According to r²SCAN+rVV10 on rev-vdW-DF2 geometries, one Ga atom on free-standing monolayer 1H-TaS2 with O in place of one S of the upper face (remark: this method missed its lab check; noisy, as this method makes the sheet falsely magnetic) has an E$_{sheet}$ + E$_{free}$ atom − E$_{sheet}$+atom at the most stable site of 3.28 eV, an E$_{TS}$ (through-sheet penetration, free atom = 0) of 1.18 eV, an energy change from an adatom on the pristine sheet to the most stable site of -0.22 eV and a transition-state energy for passing through the sheet, relative to an adatom on the pristine sheet of 4.24 eV.

According to PBEsol + non-self-consistent spin-orbit coupling on rescaled r²SCAN geometries, TaSi$_{2}$ (tantalum disilicide) (P6$_{2}$22) (remark: not checked against measurements) has a bulk ballistic conductance per unit area along [0001] at 300 K of 0.337 ×10¹⁵ S/m².

At the LDA level, layered hexagonal (held flat) ZnO with Ce on 2.08% of the cation sites and compensating vacancies on 2.08% of the cation sites (stress-free, one quasi-random Zn46CeO48 cell) (remark: not checked against measurements) shows a ΔE relative to wurtzite of 125.4 meV per formula unit.

At the HSE06 on r²SCAN geometries level, a Ga atom (bonded to 4 O; 2.43 Å from the defect) at an O vacancy holding two H (charge +2; as one H on metal and a hydroxyl; the missing O was bonded to 1 Ga and 3 Zn; nearest metals Zn at 1.8 Å, Zn at 1.9 Å, Ga at 2.2 Å, Zn at 2.9 Å and Ga at 3.3 Å) in amorphous In-Ga-Zn oxide (In:Ga:Zn = 1:3:2) (remark: such values missed their lab check; a learned potential made the glass) shows a ⁷¹Ga NMR quadrupolar coupling parameter C_Q of -12.9 MHz.